{"formula": "[Bi(C2O4)(OH)(H2O)3](aq)", "case": "pentagonal pyramidal, singlet, ligand bound by 2 carboxyl O; ligand, in any protonation state: oxalate", "xc": "B3LYP-D4/C-PCM with no outer waters", "smallest bond length r(Bi–O) to a ligand carboxyl group [Å]": 2.333, "length of the longest bismuth–carboxyl oxygen bond [Å]": 2.340, "Bi–O distance to the hydroxido ligand [Å]": 2.122, "distance from Bi to the nearest coordinated water oxygen [Å]": 2.577, "longest Bi–O(aqua) distance [Å]": 2.674}
{"formula": "single Al atom adsorbed on the pristine β-Si3N4(0001) surface", "xc": "transition-state theory on HSE06//r2SCAN+rVV10 with r2SCAN+rVV10's prefactor", "remark": "the same calculation in r2SCAN+rVV10 missed its lab check on barriers; it lies within the top layers, so is no ordinary adatom; the surface is metastable, as it has a lower form", "hop frequency per pathway in the easiest direction at 25 °C [s⁻¹]": 6.5e-17, "hop frequency per pathway in the easiest direction at 100 °C [s⁻¹]": 4.8e-11, "hop frequency per pathway in the easiest direction at 250 °C [s⁻¹]": 0.00024, "hop frequency per pathway in the easiest direction at 400 °C [s⁻¹]": 1.2}
{"formula": "reaction Co(tmeda)Cl2(g) + chd(g) → Co(s) + tmeda(g) + C6H6(g) + 2 HCl(g)", "case": "chd: 1,3-cyclohexadiene, tmeda: tetramethylethylenediamine", "xc": "RPBE//rev-vdW-DF2", "remark": "this method missed its lab check, putting depositions too far uphill", "electronic reaction energy ΔE_r [eV]": 0.23, "reaction free energy at 200 °C with each gas at 1 bar [eV]": -1.29, "reaction free energy at 300 °C with each gas at 1 bar [eV]": -1.54, "reaction free energy at 400 °C with each gas at 1 bar [eV]": -1.80}
{"formula": "amorphous indium gallium zinc oxide with an atomic ratio of In:Ga:Zn = 10:1:1", "case": "O atom (bonded to 3 In and 1 Zn; to 4 In without the defect; 3.87 Å from the defect) at interstitial H (charge +1; as a hydroxyl; nearest metals Zn at 2.5 Å, In at 2.8 Å, In at 2.9 Å, In at 2.9 Å and In at 3.0 Å)", "xc": "LAK on r2SCAN geometries", "remark": "such values missed their lab check; a learned potential made the glass", "electric quadrupole coupling constant C_Q of the O-17 nucleus [MHz]": -2.19}